Crystal  Symmetry  Functional  Plasma frequency [eV]  Fermi-surface rms average of v_F [×10⁵ m/s]  Bulk resistivity × electron mean free path [×10⁻¹⁶ Ω m²]  Minimum unscreened plasma frequency [eV]  ħω_p (max) [eV]  Resistivity–mean free path product along the best axis [×10⁻¹⁶ Ω m²]
Hf2Fe5B4  Fmmm  r²SCAN  2.94  2.71  16.8  2.44  3.39  13.3
ordered MgAuSb0.5As0.5  Pm  r²SCAN  2.51  6.80  55.1  2.37  2.60  51.1